compound; space group; system; method; result
monoclinic Mo2SSe2Te; C2/m, monoclinic; 2D sheet, 1 layer; HSEsol; calculated band gap 2.0 eV
rhombohedral TiTa2NbMo4; R-3m, rhombohedral; neutral missing Nb atom, 32-atom cell; r²SCAN+SOC; DOS near EF (about ±0.4 eV) 0.918 states/eV per atom